| Formula | System | Functional | Remark | ¹⁷O NMR quadrupolar coupling parameter C_Q [MHz] |
|---|---|---|---|---|
| amorphous InGaZnO4 | O atom (bonded to 1 Ga and 3 Zn; 2.78 Å from the defect) at an O vacancy holding one H (charge -1; as H on metal; the missing O was bonded to 3 In and 1 Ga; nearest metals Ga at 1.5 Å, Zn at 1.9 Å, Ga at 2.2 Å, Zn at 3.2 Å and Ga at 3.3 Å) | LAK on r2SCAN geometries | such values missed their lab check; a learned potential made the glass; metals trap two of the electrons, and in HSE06 such forms are almost never as stable as charge +1 | -3.17 |